Computed values

We ran r²SCAN+rVV10 on Hf2GaSb in P21 and found that its mean atomic volume is 21 Å³/atom.
When Sc5Zr3N8 in R-3m is calculated with r2SCAN meta-GGA, the modulus of elasticity in shear is 175 GPa and the Young's modulus is 420 GPa.
When Ta3S2 in Aem2 is calculated with r2SCAN meta-GGA, the density ρ is 11.00 g/cm3, the decomposition energy (negative if stable) is -45 meV/atom, the cohesive energy is 6.84 eV/atom and the electronic DOS g(EF) is 0.07 per eV per atom.
We ran r²SCAN+U on CsNiO2 in Cmce, no. 64 and found that its mean atomic volume is 20 Å³/atom.